First-principles data

Within MACE-MPA-0 (machine-learned potential), TaCo2P2 in No. 164 is found to have a lowest optical phonon at the zone centre (negative if imaginary) of 109.6 cm⁻¹.
Within SCAN0, AgAlGeSe2S2 in No. 5 is found to have a volume of 23.4 Å³ per atom.
Within DFT-PBEsol, ordered Al0.75Ga0.25O in No. 5 is found to have a formation energy of -2.20 eV per atom.
Within DFT (LDA), PdNi2Sn in P4/mmm is found to have a mean Fermi velocity of 1.765 10⁵ m/s.
Within DFT (LDA), ordered PdIn0.5Al0.5 in No. 123 is found to have a density of states within about 0.2 eV of the Fermi level of 0.322 states/eV per atom and a mean Fermi velocity of 8.695 10⁵ m/s.
Ti2PdN in No. 194 was studied in PET-MAD-S 1.6 (machine-learned potential), where its lowest optical phonon at the zone centre (negative if imaginary) equals 59.67 cm⁻¹.
hexagonal yttrium disilicide (uniaxial strain ε = +2.4% along [1-100]) was studied in HISS (remark: without LO-TO splitting), where its highest zone-center phonon frequency equals 479 cm⁻¹.
V4AuC2S in No. 187 was studied in DFT (r2SCAN), where its resistivity from phonons at 300 K (in the basal plane) equals 47.05 μΩ cm, its resistivity from phonons at 300 K (along c) equals 89.73 μΩ cm, its electron-phonon coupling constant λ equals 0.534 and its electrons' mean free path at 300 K equals 2.638 nm.